{"formula": "Q³ α-cristobalite SiO2(101) surface (4.9 SiOH nm⁻²)", "case": "band of the Si-O stretch of OH bonded to Si (mixed with the bend of OH bonded to Hf and Si; bend of OH bonded to Si; the higher in wavenumber of 2 such; one mode per cell) at the reacting site after the step Hf-O-H* + SiH3(NiPr2) → Hf-O-SiH3* + HNiPr2 (earlier: HfCl4 binds at O-H and loses Cl as HCl, then H2O replaces the grafted group's Cl with OH, releasing HCl (three times)), slab model with a cell area of 1.6 nm²", "xc": "r2SCAN+rVV10", "remark": "the product may have lower forms", "mean bond distance of the stretching bonds [Å]": 1.615, "bond-parallel Cartesian force constant k∥ between the two bonded atoms [eV/Å²]": 27.9, "contribution of the assigned motion to the band [%]": 36}